Simulation summary

We ran PBEsol on In2AlGa3N6 (P1, no. 1) and found that its density is 6.133 g cm⁻³, its mean distance to the closest neighbouring atom is 1.960 angstrom, its a-axis lattice constant is 5.306 angstrom, its b-axis length is 5.688 angstrom, its c is 5.693 angstrom and its average bond length from Al to its 4 closest atoms is 1.897 angstrom.
We ran PBE+D3(BJ) on In3AlGa2Se6 (Cm, no. 8) and found that its density is 5.625 g cm⁻³, its mean distance to the closest neighbouring atom is 2.568 angstrom, its a-axis lattice constant is 11.25 angstrom, its b-axis length is 3.960 angstrom, its c is 13.90 angstrom and its β angle of the conventional unit cell is 110.1 deg.
We ran PBE on Se3S5 (I4/mmm) and found that its density is 4.266 g cm⁻³, its mean distance to the closest neighbouring atom is 2.675 angstrom, its a-axis lattice constant is 7.567 angstrom, its c is 5.401 angstrom, its average bond length from S to its 6 closest atoms is 2.684 angstrom and its average bond length from Se to its 6 closest atoms is 2.684 angstrom.
We ran LDA on Sr2ZrSnO6 (Fm-3m, no. 225) and found that its density is 5.955 g cm⁻³, its mean distance to the closest neighbouring atom is 2.194 angstrom, its a-axis lattice constant is 8.126 angstrom and its average bond length from Sr to its 12 closest atoms is 2.873 angstrom.
We ran PBE on CSi3 (C2/m, no. 12) and found that its density is 2.542 g cm⁻³, its mean distance to the closest neighbouring atom is 2.007 angstrom, its a-axis lattice constant is 11.76 angstrom, its b-axis length is 3.635 angstrom, its c is 5.968 angstrom and its β angle of the conventional unit cell is 99.61 deg.
We ran PBEsol on Al6As4BiSb (C222, no. 21) and found that its density is 4.351 g cm⁻³, its mean distance to the closest neighbouring atom is 2.513 angstrom, its a-axis lattice constant is 5.863 angstrom, its b-axis length is 17.59 angstrom, its c is 5.864 angstrom and its average bond length from Bi to its 4 closest atoms is 2.673 angstrom.
When Zr3CP (R3c) is calculated with PBE, the density is 5.862 g cm⁻³, the mean distance to the closest neighbouring atom is 2.368 angstrom, the a-axis lattice constant is 6.139 angstrom, the c is 16.49 angstrom and the average bond length from P to its 6 closest atoms is 2.542 angstrom.
We ran PBE on Ba2Mg3Hf2Co2 (P2/m, no. 10) and found that its density is 6.024 g cm⁻³, its mean distance to the closest neighbouring atom is 2.825 angstrom, its a-axis lattice constant is 8.191 angstrom, its b-axis length is 3.703 angstrom, its c is 8.248 angstrom and its β angle of the conventional unit cell is 115.0 deg.
When Ga2PSb (I-42d, no. 122) is calculated with PBEsol, the density is 5.077 g cm⁻³, the mean distance to the closest neighbouring atom is 2.438 angstrom, the a-axis lattice constant is 5.778 angstrom, the c is 11.45 angstrom and the average bond length from Sb to its 4 closest atoms is 2.627 angstrom.
When IrRu3Se8 (R-3) is calculated with PBEsol, the density is 8.985 g cm⁻³, the mean distance to the closest neighbouring atom is 2.451 angstrom, the a-axis lattice constant is 8.387 angstrom, the c is 10.26 angstrom, the average bond length from Ru to its 6 closest atoms is 2.451 angstrom and the average bond length from Ir to its 6 closest atoms is 2.481 angstrom.
When In2GaAl3N6 (P31m, no. 157) is calculated with r2SCAN, the density is 5.267 g cm⁻³, the mean distance to the closest neighbouring atom is 1.936 angstrom, the a-axis lattice constant is 5.642 angstrom, the c is 5.309 angstrom, the average bond length from Ga to its 4 closest atoms is 1.927 angstrom and the average bond length from In to its 4 closest atoms is 2.121 angstrom.
When Cd12Se9Te2S (Cm) is calculated with PBE, the density is 5.326 g cm⁻³, the mean distance to the closest neighbouring atom is 2.676 angstrom, the a-axis lattice constant is 16.33 angstrom, the b-axis length is 13.26 angstrom, the c is 7.647 angstrom and the β angle of the conventional unit cell is 117.9 deg.
We ran PBE on Ta4Si3C (Pm-3m, no. 221) and found that its density is 10.89 g cm⁻³, its mean distance to the closest neighbouring atom is 2.500 angstrom, its a-axis lattice constant is 5.001 angstrom, its average bond length from C to its 6 closest atoms is 2.500 angstrom and its average bond length from Si to its 6 closest atoms is 2.500 angstrom.
We ran PBEsol on BAlNP (Pmc21, no. 26) and found that its density is 2.983 g cm⁻³, its mean distance to the closest neighbouring atom is 1.774 angstrom, its a-axis lattice constant is 3.223 angstrom, its b-axis length is 5.718 angstrom, its c is 5.001 angstrom and its average bond length from B to its 2 closest atoms is 1.608 angstrom.
When HfNbW4Zr2Si8 (Pm) is calculated with r2SCAN, the density is 9.497 g cm⁻³, the mean distance to the closest neighbouring atom is 2.551 angstrom, the a-axis lattice constant is 6.188 angstrom, the b-axis length is 4.038 angstrom, the c is 9.901 angstrom and the β angle of the conventional unit cell is 92.16 deg.
When Li8Cd4SnPd3 (Pm-3m, no. 221) is calculated with PBEsol, the density is 6.327 g cm⁻³, the mean distance to the closest neighbouring atom is 2.678 angstrom, the a-axis lattice constant is 6.279 angstrom, the average bond length from Pd to its 8 closest atoms is 2.693 angstrom and the average bond length from Sn to its 8 closest atoms is 2.801 angstrom.
When Ge3Sn2SiN8 (Pm, no. 6) is calculated with PBEsol, the density is 5.345 g cm⁻³, the mean distance to the closest neighbouring atom is 1.838 angstrom, the a-axis lattice constant is 8.118 angstrom, the b-axis length is 3.160 angstrom, the c is 8.130 angstrom and the β angle of the conventional unit cell is 117.5 deg.
We ran LDA on YAlO3 (R-3c) and found that its density is 5.554 g cm⁻³, its mean distance to the closest neighbouring atom is 1.940 angstrom, its a-axis lattice constant is 5.217 angstrom, its c is 12.47 angstrom and its average bond length from Y to its 12 closest atoms is 2.602 angstrom. Experiment gives YAlO3 (orthorhombic perovskite, Pnma) a density of 5.35 g/cm³.
We ran PBE on TiC2O6 (C222, no. 21) and found that its density is 2.667 g cm⁻³, its mean distance to the closest neighbouring atom is 1.429 angstrom, its a-axis lattice constant is 4.288 angstrom, its b-axis length is 9.031 angstrom, its c is 5.398 angstrom and its average bond length from C to its 4 closest atoms is 1.398 angstrom.
We ran r2SCAN on Pb3ZrTiSnO9 (Pm) and found that its density is 8.251 g cm⁻³, its mean distance to the closest neighbouring atom is 2.066 angstrom, its a-axis lattice constant is 5.859 angstrom, its b-axis length is 4.055 angstrom, its c is 9.079 angstrom and its β angle of the conventional unit cell is 107.3 deg.
We ran r2SCAN+D3(BJ) on W3MoSe3S3Te2 (Pm, no. 6) and found that its density is 8.206 g cm⁻³, its mean distance to the closest neighbouring atom is 2.489 angstrom, its a-axis lattice constant is 5.717 angstrom, its b-axis length is 3.308 angstrom, its c is 13.22 angstrom and its β angle of the conventional unit cell is 90.84 deg.
When Sn3Ge3N8 (Pm) is calculated with PBEsol, the density is 5.661 g cm⁻³, the mean distance to the closest neighbouring atom is 1.894 angstrom, the a-axis lattice constant is 8.396 angstrom, the b-axis length is 3.248 angstrom, the c is 8.426 angstrom and the β angle of the conventional unit cell is 118.9 deg.
We ran PBE on Sn2SiGeO8 (Immm, no. 71) and found that its density is 6.040 g cm⁻³, its mean distance to the closest neighbouring atom is 1.881 angstrom, its a-axis lattice constant is 6.068 angstrom, its b-axis length is 6.433 angstrom, its c is 6.566 angstrom and its average bond length from Ge to its 6 closest atoms is 1.945 angstrom.
When AlIn3Ga2Te4S4 (Pm) is calculated with PBE, the density is 4.900 g cm⁻³, the mean distance to the closest neighbouring atom is 2.594 angstrom, the a-axis lattice constant is 6.941 angstrom, the b-axis length is 4.125 angstrom, the c is 13.63 angstrom and the β angle of the conventional unit cell is 93.22 deg.